First-principles data

| Crystal | Space group | System | Method | Remark | Result | experiment |
|---|---|---|---|---|---|---|
| rhombohedral Cs2F3GaI3Tl | R3m, #160 | - | PET-MAD-S 1.6 (machine-learned potential) | - | softest optical mode frequency at q = 0 (negative if unstable) -41.70 cm⁻¹ | - |
| CdF2 | P42/mnm | at 2.5 GPa | PET-OMAD-S+D3(BJ) (machine-learned potential) | - | softest optical mode frequency at q = 0 (negative if unstable) -77.26 cm⁻¹ | - |
| orthorhombic In2N5Sc2Y | Imm2, #44 | (001) biaxial strain, ε = +0.8% | GGA-PBEsol | - | softest optical mode frequency at q = 0 (negative if unstable) 97.93 cm⁻¹ | - |
| orthorhombic AuBi8Pd | C222, #21 | - | PET-OMat-S (machine-learned potential) | - | softest optical mode frequency at q = 0 (negative if unstable) 23.00 cm⁻¹ | - |
| tetragonal PbSSeSn | P4/mmm, #123 | -1% [110] uniaxial strain | GGA-PBE | - | softest optical mode frequency at q = 0 (negative if unstable) -103.2 cm⁻¹ | - |
| rhombohedral CrF12K4Pt | R-3m, #166 | - | PET-OMat-S (machine-learned potential) | - | softest optical mode frequency at q = 0 (negative if unstable) -41.92 cm⁻¹ | - |
| trigonal Al2C2Cr3W | P3m1, #156 | - | PET-OMat-S (machine-learned potential) | - | softest optical mode frequency at q = 0 (negative if unstable) 76.05 cm⁻¹ | - |
| rhombohedral Hg2SeTe | R3m, #160 | at p = 3 GPa | GGA-PBEsol | - | softest optical mode frequency at q = 0 (negative if unstable) 11.30 cm⁻¹ | - |
| AsGa | - | (001) biaxial strain, ε = +2% | GGA-PBE | - | softest optical mode frequency at q = 0 (negative if unstable) 243.4 cm⁻¹ | - |
| tetragonal CrLaO2S | P4/mmm, #123 | - | PET-OMat-S (machine-learned potential) | not the ground state | softest optical mode frequency at q = 0 (negative if unstable) -192.3 cm⁻¹ | - |
| cubic F3MgNa | Pm-3m, #221 | - | r²SCAN | doubtful: two programs disagree under PBEsol | softest optical mode frequency at q = 0 (negative if unstable) -47.15 cm⁻¹ | - |
| HgZnSeTe | R3m | +2% uniaxial strain along [11-20], other dimensions held | PET-OMAD-S+D3(BJ) (machine-learned potential) | - | softest optical mode frequency at q = 0 (negative if unstable) 26.35 cm⁻¹ | - |
| trigonal AlAsLaP | P3m1, #156 | keeping the InAlPAs lattice | GGA-PBEsol | - | softest optical mode frequency at q = 0 (negative if unstable) -39.23 cm⁻¹ | - |
| CTi3O8 | P3m1 | - | GFN1-xTB (tight binding) | - | softest optical mode frequency at q = 0 (negative if unstable) -137.2 cm⁻¹ | - |
| Co3PdSi4 | R3 | - | GFN1-xTB (tight binding) | - | softest optical mode frequency at q = 0 (negative if unstable) 121.1 cm⁻¹ | - |
| hexagonal-diamond Ge | P63/mmc | +1.2% shear strain between [11-20] and [0001] | GFN1-xTB (tight binding) | - | softest optical mode frequency at q = 0 (negative if unstable) 49.10 cm⁻¹ | - |
| ZnAg2Sn | Fm-3m | - | PET-MAD-S 1.6 (machine-learned potential) | - | softest optical mode frequency at q = 0 (negative if unstable) 68.84 cm⁻¹ | - |
| tetragonal C2TaZr | P4/mmm, #123 | +6.75% [001]/[110] shear strain | r²SCAN | - | softest optical mode frequency at q = 0 (negative if unstable) 174.1 cm⁻¹ | - |
| rock-salt NSc | Fm-3m, #225 | (111) plane strained biaxially by +3%, remaining dimensions unchanged | PET-MAD-S 1.6 (machine-learned potential) | - | softest optical mode frequency at q = 0 (negative if unstable) 303.9 cm⁻¹ | - |
| hexagonal GaInSSe | P-6m2, #187 | - | rVV10 | - | softest optical mode frequency at q = 0 (negative if unstable) 18.74 cm⁻¹ | - |
| SiO2 | C2/c | - | GGA-PBEsol | - | softest optical mode frequency at q = 0 (negative if unstable) 62.74 cm⁻¹; average ε_∞ 2.231; direction-averaged n(0) 1.494 | SiO2 (amorphous): electronic permittivity 2.15 (high-frequency dielectric constant); SiO2 (amorphous, fused silica): refractive index 1.459 (fiber) |
| 2H-CSi | - | -1% [0001] uniaxial strain | GGA-PBEsol | - | softest optical mode frequency at q = 0 (negative if unstable) 252.8 cm⁻¹ | - |
| monoclinic B4Fe5Mn2Ni | Pm, #6 | - | PET-OMat-S (machine-learned potential) | - | softest optical mode frequency at q = 0 (negative if unstable) 114.4 cm⁻¹ | - |
| orthorhombic AsCo2GaLa2 | Imm2, #44 | - | SevenNet-0 (machine-learned potential) | doubtful: it relaxed to a cell whose proportions differ from the given one's by over 8% | softest optical mode frequency at q = 0 (negative if unstable) 35.10 cm⁻¹ | - |